Calculated properties

Task: estimate the HSE06+D3(BJ) result for GeSSe (C2) (ordered variant in C2) (remark: doubtful: it includes the strain energy of another functional's geometry).
Answer: energy relative to the I212121 order 1.272 meV/atom